DFT results

formula & space group & theory & conduction-band effective mass [m₀] \\
\hline
BiSbO$_{4}$ & I4$_{1}$/a, no. 88 & r2SCAN & 0.72 \\